Computed values

Q: What does a mean-field microkinetic model on rev-vdW-DF2 (worse than guessing on published processes) give for thermal ALD of RuAl on Al-terminated RuAl(100) from Ru(C6H6)(chd), then Al(CH3CH(CH2)CH3)3 (doses: 10 Pa for 2 s then 100 Pa for 10 s, with 5 s purges, chd: 1,3-cyclohexadiene) (remark: this model missed its lab check; growth from the precursor alone may be false; the model has no sink for the precursor's carbon, so any that stays limits growth; the cycles deposit an excess of the co-reactant's metal; the co-reactant alone keeps depositing its own metal; not yet steady)?
A: The net Al growth per cycle (200 °C) is 230 atoms/nm², the net Ru growth per cycle (200 °C) is 0.00 atoms/nm², the net Al growth per cycle (300 °C) is 440000 atoms/nm² and the net Ru growth per cycle (300 °C) is 0.10 atoms/nm².

Q: What does transition-state theory on rev-vdW-DF2 on r2SCAN+rVV10 geometries give for one H2O molecule in glassy MgSiO₃ (remark: not checked against measurements; a learned potential made the glass; for the intact gas, which may also react with the glass; uncertain by an order of magnitude or more; a real film may be far more permeable; in some cells a lower path may be missing, or one of the path's saddles is unconfirmed, so the barrier may be too low, or the gas reacts beyond the saddle, or the top is approximate, as no saddle converged)?
A: The log10 of the permeability in mol/(m s Pa) (dilute gas, 200 °C, median over 5 cells) is -32.0, the log10 of the permeability in mol/(m s Pa) (dilute gas, 400 °C, median over 5 cells) is -27.1 and the log10 of the permeability in mol/(m s Pa) (dilute gas, 900 °C, median over 5 cells) is -22.1.

Q: What does r2SCAN+rVV10//rev-vdW-DF2 give for MoO₂(acac)2 adsorbed on Mo(110) precovered with 4.6 H per nm² (1.75 nm² cell, acac: acetylacetonate) (remark: the same calculation in rev-vdW-DF2 missed its lab check on clean surfaces; an adsorbed state may be short-lived)?
A: The change in adsorption energy from the clean surface (positive if weaker) is 0.05 eV.

Task: estimate the HSE result for Sb on Ga's site in beta-Ga2O3 (space group C2/m) (charge +1, spin 1/2, on the Ga site with 6 O at a mean 2.00 Å, about Cs symmetry, nucleus: Ga with 4 O at 1.82 to 1.85 Å, 3.42 Å from the atom with the most spin, mean of 2 alike) (remark: this charge is never the stable one).
Answer: quadrupole coupling eQVzz/h of ⁶⁹Ga -23.9 MHz, field-gradient asymmetry η 0.73, net spin on the atom (in its Voronoi cell) 0.008 electrons, net s spin on the atom (in its PAW sphere) 0.003 electrons, net p spin on the atom (in its PAW sphere) 0.002 electrons and net d spin on the atom (in its PAW sphere) 0.002 electrons

Q: What does r2SCAN+rVV10 on rev-vdW-DF2 geometries give for an ordered monolayer of the phosphonic acid C6H2F5O3P (R-PO(OH)2 → RPO3H* + ½ H2, R = pentafluorophenyl) on clean Pt(111) (packing density 3 molecules/nm², 1 per supercell) (remark: this kind of calculation missed its lab check; such changes were mostly too negative)?
A: The change in work function on coating is -0.37 eV.

Task: estimate the HSE result for a Fe-for-Zr substitution (Fe_Zr) in monoclinic zirconia (charge -2, spin 2, about C1 symmetry, nucleus: O with 2 Zr at 1.96 to 2.07 Å and 1 Fe at 2.09 Å, 2.09 Å from the atom with the most spin).
Answer: principal ¹⁷O hyperfine value (smallest in size) -8.41 MHz, principal ¹⁷O hyperfine value (middle in size) -9.24 MHz, principal ¹⁷O hyperfine value (largest in size) -14.0 MHz and core-polarization part of the isotropic ¹⁷O hyperfine coupling 0.95 MHz

Task: estimate the RPBE on rescaled r2SCAN geometries result for a freestanding (0001) thin film (t = 1.08 nm) of osmium (space group P6₃/mmc) (slab of 5 atomic layers, ordered F adlayer (7.7 atoms/nm²) on the top surface, 300 K, transport along [112̄0]) (remark: not checked against measurements).
Answer: ballistic conductance per width 15.2 G₀/nm, ballistic conductance per cross-sectional area 1.08 ×10¹⁵ S/m², ratio to the bulk's ballistic conductance per area 0.925, ratio to the bulk's conductivity (at the same constant relaxation time) 0.669 and ratio to the clean film's ballistic conductance (along the same crystal direction) 0.695

Q: What does rev-vdW-DF2//r2SCAN+rVV10 give for O₂ on GaAs(100) (2×2) with As dimers each bearing a single H (associative (non-dissociative) adsorption at 0.78 nm⁻²) (remark: not checked against measurements; a bond of the surface opens)?
A: The adsorption energy (negative if bound) is -1.32 eV.

Task: estimate the ωB97M-V//ωB97X-D3(BJ) result for an intermediate of the gas-phase ligand exchange Co(acac)2 + SiCl4 → Co(acac)Cl + SiCl3OC(CH3)(CHC(CH3)(O)) (quartet, with both the old and the new bonds; acac: acetylacetonate) (remark: not checked against measurements).
Answer: enthalpy at 298 K relative to the separated reactants -3.2 kJ/mol

Task: estimate the r²SCAN result for an In atom (bonded to 6 O; to 5 O without the defect; 2.94 Å from the defect) at interstitial H (charge -1; as a hydroxyl; nearest metals Zn at 2.5 Å, Ga at 2.7 Å, Zn at 2.7 Å, In at 2.9 Å and In at 2.9 Å) in amorphous In-Ga-Zn-O (In:Ga:Zn = 2:1:3) (remark: such values missed their lab check, which had only other elements; a learned potential made the glass; it may ionize in a larger cell; metals trap two of the electrons, and in HSE06 such forms are almost never as stable as charge +1; includes a lasting rearrangement of the glass; the sign means little, as η is near 1).
Answer: quadrupole coupling C_Q of ¹¹⁵In -93 MHz and field-gradient asymmetry η 0.98

Task: estimate the LAK on r2SCAN geometries result for a Zn atom (neighbours O at 1.93, 1.97 and 2.01 Å; H at 1.65 Å; nearest metal Zn at 2.77 Å; 1.65 Å from the defect) at interstitial H (charge -1; as H on metal; nearest metals Zn at 1.6 Å, Ga at 1.7 Å, Ga at 3.5 Å, In at 3.5 Å and In at 3.6 Å) in amorphous In-Ga-Zn oxide (In:Ga:Zn = 1:1:2) (remark: such values missed their lab check; a learned potential made the glass; usually not the lowest form at this charge).
Answer: quadrupole coupling C_Q of ⁶⁷Zn 9.3 MHz and field-gradient asymmetry η 0.43

Q: What does r²SCAN give for an In atom (bonded to 5 O; 3.75 Å from the defect) at an O vacancy holding one H (charge +1; as H on metal; the missing O was bonded to 4 In and 1 Zn; nearest metals Zn at 2.1 Å, In at 2.3 Å, In at 2.3 Å, In at 2.5 Å and In at 2.7 Å) in a-In-Zn-O (cation ratio In:Zn = 2:1) (remark: such values missed their lab check, which had only other elements; a learned potential made the glass)?
A: The quadrupole coupling C_Q of ¹¹⁵In is -215 MHz and the field-gradient asymmetry η is 0.55.

Q: What does rev-vdW-DF2 on r2SCAN+rVV10 geometries give for the reaction Si-O + HBr → Si-Br + H-O of one molecule with one Si-O bond in amorphous SiOₓ with x = 1.75 (modelled as Si40O70) (mean over 3 typical bonds) (remark: barely checked against measurements; the glass is a bond-switching model; probably about 0.2 eV too low, to judge by coupled cluster on molecules; at some sites the attacked bond doesn't fully break; at some sites a higher saddle may lie on the way)?
A: The transition-state energy (relative to the free gas and the empty glass) is 1.54 eV and the activation barrier (from the molecule's lowest state beside the bond) is 1.29 eV.

Q: What does r²SCAN give for an O atom (bonded to 1 Ga and 3 Zn; 3.77 Å from the defect) at interstitial H (charge +1; as a hydroxyl; nearest metals Ga at 2.4 Å, Ga at 2.5 Å, Zn at 2.8 Å, In at 3.4 Å and Zn at 3.5 Å) in amorphous In-Ga-Zn-O (In:Ga:Zn = 1:3:6) (remark: not checked against measurements; a learned potential made the glass; without the cell's charged background, about 0.2 eV higher per unit of positive charge; with the core hole its sign may differ)?
A: The initial-state O 1s binding-energy shift (relative to its element's mean in the defect-free film) is 0.47 eV and the initial-state O 1s binding-energy shift (relative to the same atom without the defect) is 0.01 eV.

Task: estimate the r2SCAN+rVV10 result for a substrate-free ZrO₂ film 6 cation layers thick, cut parallel to the (001) plane of the antipolar Pbca crystal (hkl for a 10.1 × 5.3 × 5.1 Å cell, bare, 2 × (Zr → La) and 1 V_O per 53 Å² cell, dopants mid-slab) (remark: not checked against measurements; the doped film is only metastable).
Answer: mean effective coordination number of La 7.55, mean bond length of La 2.462 Å, mean Bader charge of La 2.15 e, shortest distance from La to La 4.87 Å, shortest distance from La to O vacancy 1.79 Å and mean change in the bond vectors far from the dopants 0.08 Å

Task: estimate the r2SCAN+rVV10 result for the reaction AlMe3 → AlMe2* + Me* (dissociative adsorption) on clean Au(111) (1.16 nm² surface cell) (remark: not checked against measurements).
Answer: adsorption energy before reaction (negative if bound) -1.03 eV and reaction energy (from the separated reactants to the product) -1.06 eV